## CaMgIrCu₃ [No. 160]
DFT-r2SCAN results
bulk elastic modulus: 114 GPa

## La2Ce3N6 [C2/m]
DFT-r2SCAN results
bulk elastic modulus: 106 GPa